Calculated properties

gaseous RuCp(SiH3)(CO)2, name: dicarbonyl(cyclopentadienyl)(silyl)ruthenium by G0W0@ωB97X-D3(BJ)//ωB97X-D3(BJ) (remark: not checked against measurements) → binding energy of occupied level 1, counted from the highest, with levels of like energy grouped 8.4 eV, binding energy of occupied level 2, counted from the highest, with levels of like energy grouped 9.0 eV, binding energy of occupied level 3, counted from the highest, with levels of like energy grouped 9.5 eV, binding energy of occupied level 4, counted from the highest, with levels of like energy grouped 9.7 eV, binding energy of occupied level 5, counted from the highest, with levels of like energy grouped 10.2 eV, binding energy of occupied level 6, counted from the highest, with levels of like energy grouped 10.9 eV
gaseous Si(NC4H8), name: (pyrrolidino)silicon by G0W0@ωB97X-D3(BJ)//ωB97X-D3(BJ) (remark: not checked against measurements) → binding energy of occupied level 1, counted from the highest, with levels of like energy grouped 6.6 eV, binding energy of occupied level 2, counted from the highest, with levels of like energy grouped 9.5 eV, binding energy of occupied level 3, counted from the highest, with levels of like energy grouped 9.9 eV, binding energy of occupied level 4, counted from the highest, with levels of like energy grouped 10.7 eV, binding energy of occupied level 5, counted from the highest, with levels of like energy grouped 12.1 eV, binding energy of occupied level 6, counted from the highest, with levels of like energy grouped 12.5 eV
gaseous TeF5, name: tellurium pentafluoride by G0W0@ωB97X-D3(BJ)//ωB97X-D3(BJ) (remark: not checked against measurements) → binding energy of occupied level 1, counted from the highest, with levels of like energy grouped 12.1 eV, binding energy of occupied level 2, counted from the highest, with levels of like energy grouped 15.6 eV, binding energy of occupied level 3, counted from the highest, with levels of like energy grouped 16.0 eV, binding energy of occupied level 4, counted from the highest, with levels of like energy grouped 16.3 eV, binding energy of occupied level 5, counted from the highest, with levels of like energy grouped 16.7 eV, binding energy of occupied level 6, counted from the highest, with levels of like energy grouped 17.2 eV
gaseous WClBr2, name: dibromochlorotungsten by G0W0@ωB97X-D3(BJ)//ωB97X-D3(BJ) (remark: not checked against measurements) → binding energy of occupied level 1, counted from the highest, with levels of like energy grouped 8.4 eV, binding energy of occupied level 2, counted from the highest, with levels of like energy grouped 9.4 eV, binding energy of occupied level 3, counted from the highest, with levels of like energy grouped 11.2 eV, binding energy of occupied level 4, counted from the highest, with levels of like energy grouped 11.5 eV, binding energy of occupied level 5, counted from the highest, with levels of like energy grouped 11.8 eV, binding energy of occupied level 6, counted from the highest, with levels of like energy grouped 12.2 eV
gaseous CoOI, name: iodooxocobalt by G0W0@ωB97X-D3(BJ)//ωB97X-D3(BJ) (remark: not checked against measurements) → binding energy of occupied level 1, counted from the highest, with levels of like energy grouped 10.0 eV, binding energy of occupied level 2, counted from the highest, with levels of like energy grouped 10.0 eV, binding energy of occupied level 3, counted from the highest, with levels of like energy grouped 11.1 eV, binding energy of occupied level 4, counted from the highest, with levels of like energy grouped 11.4 eV, binding energy of occupied level 5, counted from the highest, with levels of like energy grouped 12.0 eV, binding energy of occupied level 6, counted from the highest, with levels of like energy grouped 12.2 eV
gaseous SiH3CH2SiH2Me, name: 1,3-disilabutane by G0W0@ωB97X-D3(BJ)//ωB97X-D3(BJ) → binding energy of occupied level 1, counted from the highest, with levels of like energy grouped 11.1 eV, binding energy of occupied level 2, counted from the highest, with levels of like energy grouped 11.4 eV, binding energy of occupied level 3, counted from the highest, with levels of like energy grouped 11.8 eV, binding energy of occupied level 4, counted from the highest, with levels of like energy grouped 12.3 eV, binding energy of occupied level 5, counted from the highest, with levels of like energy grouped 12.4 eV, binding energy of occupied level 6, counted from the highest, with levels of like energy grouped 13.1 eV
gaseous SnH2(iPr), name: dihydrido(isopropyl)tin by G0W0@ωB97X-D3(BJ)//ωB97X-D3(BJ) (remark: not checked against measurements) → binding energy of occupied level 1, counted from the highest, with levels of like energy grouped 7.9 eV, binding energy of occupied level 2, counted from the highest, with levels of like energy grouped 9.7 eV, binding energy of occupied level 3, counted from the highest, with levels of like energy grouped 10.1 eV, binding energy of occupied level 4, counted from the highest, with levels of like energy grouped 11.1 eV, binding energy of occupied level 5, counted from the highest, with levels of like energy grouped 11.4 eV, binding energy of occupied level 6, counted from the highest, with levels of like energy grouped 12.4 eV
gaseous NbCl4(NHtBu), name: (tert-butylamido)tetrachloroniobium by G0W0@ωB97X-D3(BJ)//ωB97X-D3(BJ) (remark: not checked against measurements) → binding energy of occupied level 1, counted from the highest, with levels of like energy grouped 10.2 eV, binding energy of occupied level 2, counted from the highest, with levels of like energy grouped 10.5 eV, binding energy of occupied level 3, counted from the highest, with levels of like energy grouped 11.1 eV, binding energy of occupied level 4, counted from the highest, with levels of like energy grouped 11.8 eV, binding energy of occupied level 5, counted from the highest, with levels of like energy grouped 12.1 eV, binding energy of occupied level 6, counted from the highest, with levels of like energy grouped 12.6 eV